First-principles data

r2SCAN+D4 run on monoclinic Al2SSe2 in Cm (remark: doubtful: it includes the strain energy of another functional's geometry) finished: ΔE_mix vs. P3m1 Al2Se3 and P3m1 Al2S3 = 5.932 meV atom⁻¹